Simulation summary

Li8NbO6 (P-1) was studied in r2SCAN meta-GGA, where its average self-force constant of Li equals 91 N/m, its average self-force constant of Nb equals 406 N/m and its average self-force constant of O equals 171 N/m.

Within r²SCAN with spin–orbit coupling, conduction-band electrons in HgBr2 (No. 164) is found to have a S at carrier concentration 1e+18 cm⁻³ and T = 300 K of -324 μV/K, a S at carrier concentration 1e+19 cm⁻³ and T = 300 K of -145 μV/K and a S at carrier concentration 1e+20 cm⁻³ and T = 300 K of -40 μV/K.

Ba(AsF6)F (No. 2) was studied in r2SCAN meta-GGA, where its rms vibrational amplitude of barium along a single axis at T = 0 K equals 0.041 angstrom, its rms vibrational amplitude of arsenic along a single axis at T = 0 K equals 0.041 angstrom and its rms vibrational amplitude of fluorine along a single axis at T = 0 K equals 0.069 angstrom.

ilmenite-type ZnMnO3 was studied in r²SCAN+U, where its net spin moment equals 0.6 μ_B/atom.